DFT results

- CuAl2 (space group I4/mcm), Si-C pair (Si on Cu's site and interstitial C), θ phase structure, 96-site supercell: r2SCAN meta-GGA (remark: not checked against measurements; the lone Si has another site of nearly the same energy; may not be converged with the k-mesh) maximum binding energy among the configurations examined (attraction positive) 0.009 eV
- Cu (space group Fm$\bar{3}$m, No. 225), substitutional Rh-F pair (both on Cu sites), 108-site supercell, 4.33 Å apart, on lattice sites 4.37 Å apart, sharing 1 host neighbour: r2SCAN meta-GGA (remark: this method missed its lab check on indium's pairs in Cu and Ag) E$_{b}$ (positive if bound) 0.017 eV
- Ir (space group Fm$\bar{3}$m, No. 225), F-O pair (both atoms off-center substitutionals on Ir sites), 108-site supercell, 2.28 Å apart, on lattice sites 2.72 Å apart, sharing no host neighbours, F beside 2 Ir, O beside 3 Ir: r2SCAN meta-GGA (remark: this method missed its lab check on indium's pairs in Cu and Ag; may include binding to the vacancies beside the guests; the interaction reaches far, so further shells and periodic images may matter) E$_{b}$ (positive if bound) 1.489 eV
- Ru (space group P6$_{3}$/mmc, No. 194), Ti-Cl complex (substitutional Ti and off-center substitutional Cl on two Ru sites), 96-site supercell, 2.29 Å apart, on lattice sites 2.71 Å apart, sharing 4 host neighbours, Cl beside 6 Ru: r2SCAN meta-GGA (remark: this method missed its lab check on indium's pairs in Cu and Ag; may include binding to the vacancy beside Cl) E$_{b}$ (positive if bound) 0.298 eV
- one V atom on free-standing monolayer GaS with one S vacancy in the upper face: RPBE on r2SCAN+rVV10 geometries (remark: the same calculation in r2SCAN+rVV10 missed its lab check) binding energy at the most stable site, relative to the free atom (positive = bound) 3.73 eV, energy at the penetration transition state, referenced to the free atom -0.93 eV, ΔE$_{min}$ (ref. adatom on pristine sheet) -2.33 eV, transition-state energy for passing through the sheet, relative to an adatom on the pristine sheet 0.47 eV
- one Mo atom on defect-free freestanding single-layer 1T-SnS$_{2}$: r2SCAN+rVV10 (remark: this method missed its lab check; a lower state that displaces an atom of the sheet isn't counted) binding energy at the most stable site, relative to the free atom (positive = bound) 4.35 eV, adsorption energy at the most stable site relative to bulk Mo, negative if more stable than the bulk 1.64 eV
- Mo (space group Im$\bar{3}$m, No. 229), interstitial O paired with Ru substituting for Mo, 108-site supercell, 1.96 Å apart, sharing no host neighbours, O beside 4 Mo: PBEsol on rescaled r2SCAN geometries (remark: not checked against measurements; the interaction reaches far, so further shells and periodic images may matter) E$_{b}$ (positive if bound) 0.148 eV
- one N atom on free-standing graphene with a divacancy rebuilt as three pentagons and three heptagons: RPBE-D3(0) on r2SCAN+rVV10 geometries (remark: barely checked against measurements) adsorption energy at the most favorable site (isolated-atom reference, positive if exothermic) 3.43 eV, deepest-site energy with respect to half a N$_{2}$ molecule 1.60 eV, relative stability vs an adatom on the pristine sheet at the deepest site (negative = more stable) -2.77 eV